{"formula": "octafluorocyclobutane adsorbed on bare Pd(111)", "case": "non-dissociative adsorption, θ = 0.95 nm⁻²", "xc": "r²SCAN+rVV10", "shortest adsorbate-surface F(ads)···Pd(surf) contact (non-bonded) [Å]": 2.99}